Simulation summary

Within r²SCAN, gold(I) chloride (AuCl) [I4$_{1}$/amd] is found to have a mean electronic dielectric constant ε$_{∞}$ of 4.780 and an orientationally averaged refractive index in the long-wavelength limit of 2.186. Within GGA-PBEsol, zinc-blende beryllium sulfide is found to have a mean electronic dielectric constant ε$_{∞}$ of 5.393, an orientationally averaged refractive index in the long-wavelength limit of 2.322 and a refractive index difference n$_{e}$ − n$_{o}$ of 0.000. CO2 [P6222] was studied in GGA-PBE, where its mean electronic dielectric constant ε$_{∞}$ equals 3.339. LaLuAl$_{2}$O$_{6}$ [I$\bar{4}$2m] was studied in GGA-PBE, where its mean electronic dielectric constant ε$_{∞}$ equals 4.498, its orientationally averaged refractive index in the long-wavelength limit equals 2.121 and its refractive index difference n$_{e}$ − n$_{o}$ equals 0.073.